Compound  Space group  System  Theory  D(E) averaged from about 0.4 eV below to about 0.4 eV above E_F [states/eV per atom]
CuPdSc₂  No. 225  -  MS0  0.633
L12 Pt₃Ti  -  Y substitutional on Pt, 1 out of 24  TM  0.686
V₁₀Si₆C  No. 162  Nb substitutional on vanadium (site 3 of 3), 1 out of 20  HSE06  0.474
NbTiZrN₃  No. 107  -  r2SCAN+rVV10  0.366